Simulation summary

Q: What does r2SCAN+rVV10 give for MgGeAs2(001) on top of Si(100), fit 2?
A: The minimum interfacial distance is 2.39 Å.

Task: estimate the r2SCAN with HSE06 band edges result for a-HfO2 with a BaMo overlayer (remark: a learned potential made the glass; doubtful).
Answer: E_F − E_v at the interface 4.56 eV

Task: estimate the DFT-HSE06 result for O7 Sn1 Ti1 Y2 (No. 74).
Answer: calculated smallest valence-to-conduction band separation at the same k-point 4.84 eV and bandgap calculated with spin–orbit coupling (SOC) 4.61 eV

Q: What does r2SCAN+rVV10 give for Li1 N3 Si2 (No. 36)?
A: The misfit strain for the best simple lattice match to Si(001) is 13.9 %.

Q: What does r2SCAN+rVV10 give for YGa2(0001) on top of 6H SiC(0001)B?
A: The minimum interfacial distance is 2.31 Å and the interfacial dipole is -1.65 eV.

Q: What does r2SCAN+rVV10 with HSE06 band edges give for Fm-3m LuN(100) on F-43m GaAs(110)?
A: The E_v(LuN) - E_v(GaAs) is 0.721 eV and the E_c(LuN) - E_c(GaAs) is 0.479 eV.

Q: What does r2SCAN+rVV10 with HSE06 band edges give for CsF(110) on top of CuGaSe2(101)?
A: The E_v(CsF) - E_v(CuGaSe2) is -2.85 eV and the E_c(CsF) - E_c(CuGaSe2) is 3.13 eV.

Q: What does r2SCAN+rVV10 give for Ag(110) on top of Nb2O5(001), fit 4?
A: The minimum interfacial distance is 2.25 Å and the interfacial dipole is -0.874 eV.

Q: What does r2SCAN+rVV10 give for Bi(0001) on top of CoSn(0001)?
A: The W_sep is 1.74 J m-2, the minimum interfacial distance is 2.53 Å and the Φ(Bi) − Φ(CoSn) is -0.617 eV.

Task: estimate the r2SCAN+rVV10 result for PrPt2(111) on top of InSe(0001) [P6_3/mmc] (remark: this method failed a lab check: work of separation).
Answer: W_sep 1.48 J m-2

Task: estimate the r2SCAN+rVV10 with HSE06 band edges result for As2Te3(001) on top of MoO3(100).
Answer: E_v(As2Te3) - E_v(MoO3) 2.75 eV and E_c(As2Te3) - E_c(MoO3) 0.211 eV

Q: What does r2SCAN with HSE06 band edges give for the Ti3SiC2–GaAs(001) interface (remark: this method failed a lab check: a barrier's change between two contacts on one III–V crystal; this method failed a lab check: a barrier's change between two nitrides or other such compounds on Si or Ge)?
A: The E_c − E_F at the interface is 0.382 eV and the E_F − E_v at the interface is 0.843 eV.

Task: estimate the r2SCAN+rVV10 with HSE06 band edges result for Ba2BiSbO6(11-20) on top of SiO2(100) [P4_12_12].
Answer: E_v(Ba2BiSbO6) - E_v(SiO2) 2.84 eV and E_c(Ba2BiSbO6) - E_c(SiO2) -2.02 eV

Task: estimate the r2SCAN+rVV10 with HSE06 band edges result for CuAlS2(101) on top of HfO2(011) [Pbca].
Answer: E_v(CuAlS2) - E_v(HfO2) 3.31 eV and E_c(CuAlS2) - E_c(HfO2) 0.440 eV

Task: estimate the HSE06 with spin–orbit coupling result for the interface of AlAs with GaP, coherently strained to (001)-oriented GaAs0.875P0.125.
Answer: E_c(GaP) - E_c(AlAs) -0.0138 eV, E_v(AlAs) - E_v(GaP) -0.236 eV, calculated band gap E_g of AlAs 1.93 eV and calculated band gap E_g of GaP 1.68 eV

Q: What does r2SCAN+rVV10 give for ZrB2(11-20) on top of Gd2Sn2O7(110) (remark: this method failed a lab check: work of separation)?
A: The W_sep is 1.89 J m-2.